Simulation summary

BaSbO3 in Pm-3m, cubic, under 2 GPa by GGA-PBEsol -> mean atomic volume 15 Å³/atom
CrTi2N3 in I4/mmm, tetragonal by OFR2 -> calculated electronic band gap 0.0 eV
W5Nb3 in Im-3m, cubic by r2SCAN meta-GGA -> unit-cell parameter a 6.422 Å, calculated density 15.02 g/cm^3, average nearest-neighbor distance 2.781 Å, minimum distance from W to its nearest neighbors 2.781 Å, d_max from W to its first coordination shell 2.781 Å
La4Pd3Rh in P-1, +1% biaxial strain in the (001) plane by HSE06 hybrid DFT -> DOS within ~0.4 eV of E_F 0.573 states/eV per atom, E_strain 1.480 meV per atom, avg. in-plane stress (+ = tension) 0.907 GPa